{"formula": "diamond (C)", "case": "native C interstitial adjacent to a native C interstitial", "xc": "HSE06 hybrid DFT", "(1+/0) defect level above the top of the valence band [eV]": 0.32, "(1+/0) defect level below the bottom of the conduction band [eV]": 4.98, "(0/1−) defect level above the top of the valence band [eV]": 4.78, "(0/1−) defect level below the bottom of the conduction band [eV]": 0.52}
{"formula": "ZnAl2Se4", "sg": "I-4", "case": "Al on Zn's site", "xc": "r²SCAN with HSE06 band edges", "remark": "further charges may be stable", "(1+/1−) defect level above the top of the valence band [eV]": 3.09, "(1+/1−) defect level below the bottom of the conduction band [eV]": 0.21}
{"formula": "monoclinic ordered MgSiAs1.5P0.5", "sg": "C2", "case": "Al incorporated on the Mg sublattice", "xc": "r²SCAN with HSE06 band edges", "(1+/0) defect level above the top of the valence band [eV]": 1.79, "(1+/0) defect level below the bottom of the conduction band [eV]": 0.04}
{"formula": "Sr2BiV3O11", "sg": "P-1", "case": "N on O's site, site 2i at 0.47 0.66 0.41", "xc": "DD-RSH-CAM", "remark": "further charges may be stable", "(3+/2+) defect level above the top of the valence band [eV]": 1.56, "(3+/2+) defect level below the bottom of the conduction band [eV]": 3.85, "(2+/1+) defect level above the top of the valence band [eV]": 2.53, "(2+/1+) defect level below the bottom of the conduction band [eV]": 2.88, "(1+/1−) defect level above the top of the valence band [eV]": 2.63, "(1+/1−) defect level below the bottom of the conduction band [eV]": 2.77}
{"formula": "tetragonal Al2MoO6", "sg": "P42/mnm", "case": "N incorporated on the O sublattice, site 8j at 0.3 0.3 0.33", "xc": "HSE06 hybrid DFT", "(3+/2+) defect level above the top of the valence band [eV]": 0.82, "(3+/2+) defect level below the bottom of the conduction band [eV]": 1.39}
{"formula": "Ca2ZrTiSi2O10", "sg": "P-1", "case": "La on Ca's site", "xc": "HSE06 hybrid DFT", "remark": "further charges may be stable", "(1+/0) defect level above the top of the valence band [eV]": 3.97, "(1+/0) defect level below the bottom of the conduction band [eV]": 1.04}
{"formula": "8H-CSi", "case": "Al incorporated on the Si sublattice, site 2b at 1/3 2/3 0.75", "xc": "HSE06 hybrid DFT", "remark": "further charges may be stable", "(0/1−) defect level above the top of the valence band [eV]": 0.44, "(0/1−) defect level below the bottom of the conduction band [eV]": 2.22, "lab value": "CSi (4H, P63mc): defect level above the valence band 183 meV (for Al, 300 K, acceptor), defect level above the valence band 191 meV (for Al, acceptor, hexagonal site, photoluminescence)"}
{"formula": "NdOCl", "sg": "P4/nmm", "case": "C on O's site", "xc": "HSE06 hybrid DFT", "remark": "further charges may be stable; 4f levels left out", "(4+/2+) defect level above the top of the valence band [eV]": 2.33, "(4+/2+) defect level below the bottom of the conduction band [eV]": 3.74, "(2+/1+) defect level above the top of the valence band [eV]": 2.93, "(2+/1+) defect level below the bottom of the conduction band [eV]": 3.14, "(1+/1−) defect level above the top of the valence band [eV]": 3.43, "(1+/1−) defect level below the bottom of the conduction band [eV]": 2.64}
{"formula": "monoclinic Pr2(HPO3)3·H2O", "sg": "P21/c", "case": "S incorporated on the O sublattice, site 4e at 0.19 0.67 0.64", "xc": "HSE06 hybrid DFT", "remark": "4f levels left out", "(2+/0) defect level above the top of the valence band [eV]": 1.34, "(2+/0) defect level below the bottom of the conduction band [eV]": 6.09}
{"formula": "monoclinic Hf2S6Te", "sg": "C2/m", "case": "interstitial H", "xc": "r²SCAN+rVV10 with HSE06 band edges", "(1+/1−) defect level above the top of the valence band [eV]": 1.30, "(1+/1−) defect level below the bottom of the conduction band [eV]": 0.45}
{"formula": "AuGaS2", "sg": "Cc", "case": "N on S's site, site 4a at 0.26 0.17 0.77", "xc": "r²SCAN with HSE06 band edges", "remark": "further charges may be stable", "(0/1−) defect level above the top of the valence band [eV]": 0.42, "(0/1−) defect level below the bottom of the conduction band [eV]": 1.72}
{"formula": "wurtzite GaN", "sg": "P63mc", "case": "Ge on Ga's site next to a vacancy of Ga", "xc": "r2SCAN meta-GGA", "(1+/0) defect level above the top of the valence band [eV]": 0.42, "(0/1−) defect level above the top of the valence band [eV]": 1.01, "(1−/2−) defect level above the top of the valence band [eV]": 1.43}
{"formula": "Ni2Sc2O7", "sg": "Fd-3m", "case": "Ni on Sc's site", "xc": "HSE06 hybrid DFT", "(0/1−) defect level above the top of the valence band [eV]": 0.95, "(0/1−) defect level below the bottom of the conduction band [eV]": 1.06}
{"formula": "orthorhombic GeO", "sg": "Pca21", "case": "native Ge interstitial", "xc": "HSE06 hybrid DFT", "(2+/0) defect level above the top of the valence band [eV]": 0.74, "(2+/0) defect level below the bottom of the conduction band [eV]": 1.97, "(0/1−) defect level above the top of the valence band [eV]": 1.94, "(0/1−) defect level below the bottom of the conduction band [eV]": 0.77, "(1−/2−) defect level above the top of the valence band [eV]": 2.09, "(1−/2−) defect level below the bottom of the conduction band [eV]": 0.63}
{"formula": "TiSn7O16", "sg": "Immm", "case": "interstitial O", "xc": "r²SCAN with HSE06 band edges", "remark": "further charges may be stable", "(0/2−) defect level above the top of the valence band [eV]": 3.06, "(0/2−) defect level below the bottom of the conduction band [eV]": 0.32}
{"formula": "BiSbTe3", "sg": "P2/m", "case": "interstitial H", "xc": "DD-RSH-CAM", "remark": "further charges may be stable", "(1+/1−) defect level above the top of the valence band [eV]": 0.41, "(1+/1−) defect level below the bottom of the conduction band [eV]": 0.08}
{"formula": "ullmannite-type BiIrSe", "case": "As incorporated on the Se sublattice", "xc": "r²SCAN with HSE06 band edges", "(0/1−) defect level above the top of the valence band [eV]": 0.01, "(0/1−) defect level below the bottom of the conduction band [eV]": 1.17}
{"formula": "triclinic Hf2N2O", "sg": "P1", "case": "C incorporated on the O sublattice, site 1a at 0.24 0.78 0.74", "xc": "HSE06 hybrid DFT", "remark": "further charges may be stable", "(0/1−) defect level above the top of the valence band [eV]": 0.59, "(0/1−) defect level below the bottom of the conduction band [eV]": 2.57, "(1−/2−) defect level above the top of the valence band [eV]": 1.20, "(1−/2−) defect level below the bottom of the conduction band [eV]": 1.96}
{"formula": "orthorhombic N2S3Y4", "sg": "Pnnm", "case": "interstitial H", "xc": "HSE06 hybrid DFT", "(1+/1−) defect level above the top of the valence band [eV]": 1.93, "(1+/1−) defect level below the bottom of the conduction band [eV]": 0.19}
{"formula": "orthorhombic Na2O2Pd", "sg": "Immm", "case": "C incorporated on the O sublattice", "xc": "r²SCAN with HSE06 band edges", "(1+/0) defect level above the top of the valence band [eV]": 0.81, "(1+/0) defect level below the bottom of the conduction band [eV]": 2.30, "(0/1−) defect level above the top of the valence band [eV]": 1.98, "(0/1−) defect level below the bottom of the conduction band [eV]": 1.13}
{"formula": "Na6MgS4", "sg": "P63mc", "case": "interstitial Mg", "xc": "r²SCAN with HSE06 band edges", "remark": "further charges may be stable", "(2+/0) defect level above the top of the valence band [eV]": 3.32, "(2+/0) defect level below the bottom of the conduction band [eV]": 0.24}
{"formula": "monoclinic CuNb13O33", "sg": "C2/m", "case": "native Cu interstitial", "xc": "DD-RSH-CAM", "remark": "By its imaginary polar vibration the perfect crystal would distort at 0 K, and these numbers are for the undistorted form", "(3+/2+) defect level above the top of the valence band [eV]": 0.06, "(3+/2+) defect level below the bottom of the conduction band [eV]": 2.96}
{"formula": "rhombohedral Ca3O5Si", "case": "Al incorporated on the Si sublattice, site 3a at 0 0 0.66", "xc": "HSE06 hybrid DFT", "remark": "further charges may be stable; The perfect crystal gains by a distortion that a defect or a carrier set off in another calculation, so it is probably unstable at 0 K, and these numbers are for the undistorted form", "(0/1−) defect level above the top of the valence band [eV]": 0.89, "(0/1−) defect level below the bottom of the conduction band [eV]": 3.94}
{"formula": "CaGa2O4", "sg": "Pna21", "case": "interstitial H", "xc": "HSE06 hybrid DFT", "(1+/1−) defect level above the top of the valence band [eV]": 4.35, "(1+/1−) defect level below the bottom of the conduction band [eV]": 0.52}